Calculated properties

r²SCAN gives Ag at the Pb position (AgPb) (site 5 of 6) in monoclinic Pb6S2Se3Te [Pm] (1 in 12) a length of lattice vector a of 7.415 Å, a lattice constant b of 4.334 Å, a c-axis lattice parameter of 10.68 Å, an average bond length at the dopant site (6 nearest neighbors) of 2.983 Å and a change in average atomic volume of -2.465 %.
Stillinger-Weber (force field) predicts that CdHg4Se4Te [I-4m2] has a G_Hill of 19.13 GPa, a VRH Young's modulus of 50.80 GPa, an elastic stiffness coefficient c11 of 74.82 GPa, an elastic stiffness coefficient c12 of 31.32 GPa, an elastic stiffness coefficient c13 of 40.05 GPa and an elastic stiffness coefficient c33 of 70.14 GPa.
MACE-MPA-0 (machine-learned potential) gives cubic Ce3In4LaPt16 [P-43m] an average volume per atom of 19 Å^3/atom.
GGA-PBEsol gives ScAgZnAl [F-43m] a wavenumber of the lowest-lying optical phonon at the Brillouin zone centre (negative if imaginary) of 121.0 cm⁻¹.
vdW-DF-cx gives orthorhombic Co5IrSc6(010) [Cmmm] (6.6 Å film) a density of states within about 0.2 eV of the Fermi energy of 1.073 states/eV per atom, a spin polarisation of the electronic states near the Fermi level of -29.94 % and a largest atomic spin magnetic moment of 0.300 μ_B.
HISS+SOC predicts that tetragonal Al3Ni2Ta [P4/mmm] has a calculated energy band gap of 0.0 eV.
GGA-PBEsol gives Al substituting for Pt (11-fold site) in Pt2Si [P31m] (1 in 18) a length of lattice vector a of 6.565 Å, a c-axis lattice parameter of 3.484 Å and a change in average atomic volume of 0.384 %.
GGA-PBEsol gives Ti4CuAg11 [Pm-3m] a density of states within about 0.4 eV of the Fermi energy of 0.784 states/eV per atom.